Computed values

Within r2SCAN+D3(BJ), triclinic AlPO₂Se₂ (space group P1) is found to have an atomic volume of 20.7 Å³/atom.